First-principles data

[DFT (r2SCAN)] ordered Ni3Ge0.8Si0.2 (P4/mmm): occupation n_3d per Ni atom = 8.9, nickel 3d band centre (filled states only, Fermi level at zero) = -2.04 eV, occupation n_4s per Ge atom = 1.5, germanium 4s band centre (filled states only, Fermi level at zero) = -9.83 eV, occupation n_4p per Ge atom = 3.0, germanium 4p band centre (filled states only, Fermi level at zero) = -5.00 eV
[DFT (r2SCAN)] Al2 Cu1 Fe1 Ir2 Ti2 (P-4m2): Drude plasma frequency = 3.45 eV, Fermi-surface rms average of vF = 3.65 ×10⁵ m/s, figure of merit ρ0λ = 15.9 ×10⁻¹⁶ Ω m², lowest Drude plasma frequency = 3.33 eV, maximum plasma energy ħω_p = 3.50 eV, product of resistivity and electron mean free path along the most favourable axis = 15.4 ×10⁻¹⁶ Ω m²
[DFT (r2SCAN)] Ca1 Ga4 Mg8 (I4/mmm): average Bader volume of Ca = 16.7 Å3, average Bader volume of Mg = 10.2 Å3, average Bader volume of Ga = 40.8 Å3
[r2SCAN+rVV10] Gd(NO3)3·6H2O (P-1): electric field gradient Vzz at Gd = -8.48 ×10²¹ V/m², EFG asymmetry (Gd) = 0.81, absolute value of eQV_zz/h at the gadolinium nucleus = 260 MHz, highest nuclear quadrupole resonance frequency of gadolinium = 144 MHz
[r2SCAN + spin-orbit coupling] Rb2ZrH6 (Ama2): spin-orbit-induced spin splitting in the valence band = 0.00 meV, conduction-electron spin splitting = 0.00 meV, SOC-induced spin-splitting parameter α (conduction band) = 0.07 eV Å
[DFT (r2SCAN)] Bi3 Ga1 Zr5 (P63/mcm): ρλ figure of merit along the worst transport axis = 41.0 ×10⁻¹⁶ Ω m²
[DFT (r2SCAN)] HfMoAs4 (Cm): absolute value of eQV_zz/h at the molybdenum nucleus = 4.00 MHz, highest nuclear quadrupole resonance frequency of molybdenum = 1.11 MHz
[r2SCAN+rVV10] Ce4C2I2Br3 (C2/m): Fermi-level density of states g(EF) in the presence of SOC = 0.16 per eV per atom
[DFT (r2SCAN)] Ca5PtAu4 (P4/mmm): average volume per atom = 22.9 Å³ per atom
[DFT (r2SCAN)] CsCl-type TiOs: incompressibility = 264 GPa
[DFT (r2SCAN)] Fe4CuZn5 (P4/mmm): average volume per atom = 12.5 Å³ per atom
[DFT (r2SCAN)] Ta1 V4 W5 (P4/mmm) (remark: metallic, and in good metals electrons carry most of the heat): B/G ratio = 4.25, vl = 4.83 km/s, transverse sound velocity = 2.04 km/s, average elastic wave velocity vm = 2.31 km/s, Debye temperature TD = 279 K, minimum lattice thermal conductivity = 0.82 W m-1 K-1